Computed values

DFT (r2SCAN) run on Sc3MgIn (Cmcm) finished: bulk modulus B = 62 GPa